First-principles data

rhombohedral Ge₂SiN₄ in R3̄, (112̄0) surface plane by r2SCAN -> surface energy 2.3 J/m²
monoclinic SnNi in C2/m, (510) surface plane, no spin by r2SCAN -> surface energy 1.1 J/m²
monoclinic In₄MgAs₄Te in C2/m, (001) surface plane by r²SCAN+rVV10 -> surface energy 0.4 J/m²
tetragonal Be₄HgS₅ in I4̄, (310) surface plane by r²SCAN+rVV10 -> surface energy 0.9 J/m²
trigonal Th₂N₂H in P3̄m1, (0001) surface plane by r2SCAN -> surface energy 0.3 J/m²
V3Ni10Al in C2/m, (001) surface by r2SCAN -> surface energy 2.1 J/m²
tetragonal Zn₂Ru₂La₃P in I4/mmm, (001) surface plane by PBEsol -> surface energy 0.6 J/m²
orthorhombic Al₆Co in Cmcm, (221) surface plane, no spin by r2SCAN -> surface energy 1.0 J/m²
cubic Al₃WSc₂ in P4₃32, (210) surface plane by r2SCAN -> surface energy 1.7 J/m²
tetragonal aluminium antimonate in I4₁md, (310) surface plane by r2SCAN (remark: may be polar) -> surface energy 1.7 J/m²
HfTi3O8 in P-1, (010) surface by r²SCAN+rVV10 -> surface energy 1.0 J/m²
cubic SnCa₆O₈ in Fm3̄m, (210) surface plane by r2SCAN -> surface energy 1.3 J/m²